crystal & case & theory & remark & S 2p3/2 binding energy (referenced to the vacuum level of the adsorbate-free surface, calibrated to one measured line) [eV] \\
\hline
H-terminated Si(100)-(2×1) (one H per dimer atom) & S atom (bonded to 2 Si of the surface) of adsorbed atomic S, 0.85 nm⁻² coverage & r2SCAN ΔSCF on r2SCAN+rVV10 geometries & its lab check passed, but had no case like this; a bond of the surface opens & 166.56 \\